Simulation summary

Sr$_{2}$CuN$_{2}$O$_{8}$ (C2/m) by r2SCAN -> average distance from the N site to its 4 nearest neighbors 1.389 Å
In$_{3}$Ga$_{3}$AsN$_{5}$ (Pm) by HSE06 -> average distance from the N site to its 4 nearest neighbors 2.083 Å